First-principles data

formula & system & functional & remark & orientationally averaged static electronic polarizability [Å3] \\
\hline
gaseous RuMeCl3 & name: trichloro(methyl)ruthenium & ωB97M-V without VV10//ωB97X-D3(BJ) & not checked against measurements; a ground state's spin is unsure & 15.2 \\